According to r2SCAN meta-GGA, bcc Fe has a bulk modulus K of 179 GPa. In the lab, it shows a bulk modulus of 168 GPa (α, 300 K).

According to PET-OMat-S (machine-learned potential), SnAgCo₂ (space group No. 225) (remark: not the ground state) has a bulk modulus K of 140 GPa.

At the PET-OMAD-S (machine-learned potential) level, Ag₆SiSb (space group No. 25) shows a bulk modulus K of 97 GPa.

According to DFT (PBEsol), antiperovskite InLa₃O has a bulk modulus K of 73 GPa.

According to rigid-ion Morse (force field), Ti₂CaSrO₆ (space group No. 123) has a bulk modulus K of 173 GPa.

At the PET-OMat-S+D3(BJ) (machine-learned potential) level, Cs₂ClBr (space group No. 166) shows a bulk modulus K of 12 GPa.

At the DFT-LDA level, CdMgSe₂ (space group No. 122) shows a bulk modulus K of 58 GPa.

At the PET-OMat-S (machine-learned potential) level, SiVN2F2 (space group Pm) shows a bulk modulus K of 40 GPa.

At the SevenNet-l3i5 (machine-learned potential) level, Zn₂Hg₃CdTe₆ (space group No. 156) shows a bulk modulus K of 36 GPa.

According to EAM (force field), NiCo₂Fe (space group No. 123) has a bulk modulus K of 161 GPa.

According to DFT (PBEsol), Pb2SeTe (space group P4/mmm) (at 1.5 GPa) has a bulk modulus K of 55 GPa.

According to GFN1-xTB (tight binding), SnGe2Si2 (space group Cm) has a bulk modulus K of 74 GPa.